r²SCAN+rVV10 gives SrHI (P4/nmm) (remark: without LO-TO splitting) a highest zone-center phonon of 909 cm⁻¹.